tetragonal ordered Ga$_{0.5}$Al$_{0.5}$Bi (P$\bar{4}$m2), -1% uniaxial strain along [001] by PET-OMat-S+D3(BJ) (machine-learned potential) => energy relative to the unstrained cell 0.345 meV/atom, uniaxial stress, positive in tension -0.351 GPa
tetragonal In$_6$P$_3$As$_2$Sb (P$\bar{4}$m2), +3% shear strain between [100] and [001] by PBEsol => energy relative to the unstrained cell 2.690 meV/atom, shear stress 1.043 GPa
orthorhombic ScSbO$_4$ (Cmmm), +3.6% shear strain between [001] and [010] by PET-OMat-S (machine-learned potential) => energy relative to the unstrained cell 3.621 meV/atom, shear stress 2.627 GPa
rhombohedral K$_4$CdP$_2$ (R$\bar{3}$m), -0.8% uniaxial strain along [11-20] by PBEsol => energy relative to the unstrained cell 0.183 meV/atom, uniaxial stress, positive in tension -0.208 GPa
epsilon-Fe$_3$N, -2% biaxial strain in the (11-20) plane by PBEsol (remark: doubtful) => energy relative to the unstrained cell 9.592 meV/atom
cubic Ta (Im$\bar{3}$m), +3.38% shear strain between [110] and [001] by EAM (force field) => energy relative to the unstrained cell 5.657 meV/atom, shear stress 3.010 GPa
β-cristobalite SiO$_2$ (I$\bar{4}$2d), +1.5% biaxial strain in the (001) plane by SevenNet-0+D3(BJ) (machine-learned potential) => energy relative to the unstrained cell 0.717 meV/atom, mean in-plane stress, positive in tension 0.532 GPa
rhombohedral TlBiSe$_2$ (R$\bar{3}$m), +2% biaxial strain in the (0001) plane, other dimensions held by r2SCAN+rVV10 => energy relative to the unstrained cell 7.090 meV/atom, mean in-plane stress, positive in tension 1.891 GPa